Computed values

Calculations on the Cu2GeS2Se(010) surface [Imm2] (16.8 Å film) with GAM (remark: doubtful: it includes the strain energy of another functional's geometry) yield a surface energy of 0.27 J/m².